compound; functional; result
CaO(100) [Fm3̄m] covered by ZrC(100) [Fm3̄m], lattice match 2; r2SCAN+rVV10; "shortest distance across the interface 2.25 Å; interfacial dipole energy 1.41 eV"
interface of InₓGa₁₋ₓAs (x = 0.375) with In₀.₇₅Ga₀.₂₅As₀.₁₂₅P₀.₈₇₅, (001) orientation, at the in-plane lattice constant of In₀.₃₇₅Ga₀.₆₂₅As; HSE06 + spin-orbit coupling; "electron barrier from In₀.₃₇₅Ga₀.₆₂₅As into In₀.₇₅Ga₀.₂₅As₀.₁₂₅P₀.₈₇₅ 0.262 eV; hole barrier from In₀.₃₇₅Ga₀.₆₂₅As into In₀.₇₅Ga₀.₂₅As₀.₁₂₅P₀.₈₇₅ 0.365 eV; calculated Eg(In₀.₃₇₅Ga₀.₆₂₅As) 0.743 eV; calculated Eg(In₀.₇₅Ga₀.₂₅As₀.₁₂₅P₀.₈₇₅) 1.37 eV"